Calculated properties

formula; space group; case; functional; remark; vertical optical ionization energy, electron to the conduction band, initial charge state -1 [eV]
monoclinic HfO2; P21/c; interstitial C, net spin 0 μB at charge 0 and 1 μB at charge -1, in a metastable form at charge -1; HSE06; "one charge is never the lowest (negative U); such energies were too low in their lab check"; 3.22